Computed values

Task: estimate the PBE+D3(BJ) result for monoclinic WReSe₄ [Pm].
Answer: DOS near EF (about ±0.4 eV) 0.308 states/eV per atom